Crystal; Symmetry; System; Theory; Remark; Result; expt.
Mn5V3; Cmmm, no. 65; -; DFT-PBEsol; -; ΔEf -0.21 eV atom⁻¹; -
C12H12N2Te2; P-1, no. 2; external pressure of 3 GPa; RS-DDH; -; calculated minimum direct band gap 2.577 eV; -
CaLaFe4Ge4; P4/mmm, no. 123; -; DFT-r2SCAN; doubtful: it includes the strain energy of another functional's geometry; ΔEf -0.26 eV atom⁻¹; -
Ga5AlP4Sb2; Pmm2, no. 25; -; DFT-PBEsol; doubtful: the gap is so narrow that the bands may be inverted; harmonic average of the effective mass of holes over crystal directions 0.236 m_0; -
TlNa2Bi; Pmmn, no. 59; -; SG4; -; "Hill-averaged shear modulus GH 17.16 GPa; aggregate Young's modulus Y (VRH) 41.65 GPa; Hill-averaged Poisson ratio 0.214; longitudinal wave velocity of the polycrystalline aggregate 2.610 km/s; S-wave velocity of the polycrystalline material 1.574 km/s"; -
B19 MoRh; Pmma; +2.4% uniaxial strain along [100], other dimensions held; LAK; -; calculated Eg 0.00 eV; unstrained MoRh (phase not stated): band gap 0 eV (a metal, no gap)
Cu4Cd2HfSnS8; Amm2, no. 38; under uniaxial strain of +1.6% in the [100] direction, other dimensions fixed; DFT-r2SCAN; -; "E(ε) − E(0) 1.719 meV atom⁻¹; uniaxial stress (tension positive) 1.801 GPa"; -
Li2MgY3S6; C2/m, no. 12; -; PET-OMat-S (machine-learned potential); without LO-TO splitting; maximum zone-center phonon frequency (no LO-TO splitting) 293 cm-1; -
NaO2Cl; Cmcm, no. 63; -; vdW-DF2; -; elastic Debye temperature θD 260.2 K; -
Hf4ZrS9Te; P3m1, no. 156; ε_biax = +0.5% in the (0001) plane; HSE06+D3(BJ); -; calculated Eg 0.00 eV; -
Al7NSb6; I-4m2, no. 119; -; DFT-HSE06; -; "volumetric mass density 4.345 g/cm3; mean nearest-neighbour (NN) spacing 2.532 Å; lattice constant a 4.181 Å; c 40.81 Å; average distance from the N site to its 4 nearest neighbors 2.173 Å"; -
Ta4RhSi; I422; -; DFT-HSE06; -; min. optical phonon freq. at Γ (imag. as negative) 83.72 cm-1; -
Co3Ni4; I4/mmm, no. 139; -; MEAM (force field); without LO-TO splitting; maximum zone-center phonon frequency (no LO-TO splitting) 308 cm-1; -
Sc2AsSb; R-3m, no. 166; -; GAM; -; ΔEf -0.58 eV atom⁻¹; -
YBiCu2Te4; P2/m, no. 10; -; WC; doubtful: it includes the strain energy of another functional's geometry; ΔEf -0.41 eV atom⁻¹; -
Cs2KVI6; Fm-3m; -; DFT-r2SCAN; -; calculated Eg 0.00 eV; -
Co2RuNi2Al5; P4mm, no. 99; -; N12; -; magnetic moment per atom 0.03 μB/atom; -
KNaBeGeCl6; R3; -1% biaxial strain in the (0001) plane; DFT-HSE06; -; "calculated minimum direct band gap 5.428 eV; E(ε) − E(0) 0.369 meV atom⁻¹; mean in-plane stress (negative in compression) -0.175 GPa"; -
Au3B2; Imma, no. 74; -; DFT-r2SCAN; -; density of states within about 0.2 eV of the Fermi energy 0.313 states/eV per atom; -
RhCoNi2Cu2; Cm; -; DFT-PBEsol; -; mean atomic volume 11.3 A^3/atom; -
FePtSe4; P21/c, no. 14; -; DFT-r2SCAN; doubtful; "density of states within about 0.4 eV of the Fermi energy 0.686 states/eV per atom; Hill-averaged shear modulus GH 57.52 GPa; aggregate Young's modulus Y (VRH) 149.2 GPa; Hill-averaged Poisson ratio 0.297; longitudinal wave velocity of the polycrystalline aggregate 4.745 km/s; S-wave velocity of the polycrystalline material 2.551 km/s"; -
Ti2TaNbCo12; P4/mmm, no. 123; -; HSE12; -; calculated Eg 0.00 eV; -
spinel nickel germanate; -; ε_[110] = +3%, uniaxial; rigid-ion Morse (force field); -; "E(ε) − E(0) 6.625 meV atom⁻¹; uniaxial stress (tension positive) 6.865 GPa"; -
CaIn2Sb; P4/mmm; at 1.5 GPa; mBEEF; -; "density of states within about 0.2 eV of the Fermi energy 0.443 states/eV per atom; Fermi velocity averaged over the Fermi surface 7.531 10⁵ m/s"; -
CaMgMo2N6; P1, no. 1; ε_biax = +2% in the (010) plane; PET-OMAD-S (machine-learned potential); -; "E(ε) − E(0) 4.471 meV atom⁻¹; mean in-plane stress (negative in compression) 2.422 GPa"; -
Ti4PbSb; P-6m2, no. 187; -; mBEEF; -; mean atomic volume 18.3 A^3/atom; -
In8N3As4P; P3m1, no. 156; -; DFT-PBEsol; -; ΔEf 0.07 eV atom⁻¹; -
indium phosphate; P6222, no. 180; -; evGW@r2SCAN; -; calculated minimum direct band gap 7.401 eV; -
Ag3TlTiS4; P-43m, no. 215; -; PET-OMAD-S (machine-learned potential); -; ΔEf -0.55 eV atom⁻¹; -
Ag2PbSiO4; I-4, no. 82; -; DFT-HSE06; -; "lattice constant a 6.163 Å; c 6.146 Å; volumetric mass density 7.326 g/cm3; mean nearest-neighbour (NN) spacing 1.940 Å; shortest Pb nearest-neighbour distance 2.450 Å; distance from Pb to its farthest first-shell neighbor 2.450 Å"; -
Nb5Cr3; P4/mmm, no. 123; -; PET-OMat-S (machine-learned potential); -; "Hill-averaged shear modulus GH 33.56 GPa; aggregate Young's modulus Y (VRH) 95.09 GPa; elastic constant C11 305.8 GPa; elastic constant C12 137.5 GPa; elastic constant C13 132.6 GPa; elastic constant C33 295.7 GPa"; -
MnPd2In; Fm-3m, no. 225; ε_biax = +3% in the (001) plane; DFT-PBEsol; -; "orbital magnetic moment μL of the most magnetic species 0.009 μB; E(ε) − E(0) 3.801 meV atom⁻¹; mean in-plane stress (negative in compression) 0.728 GPa"; -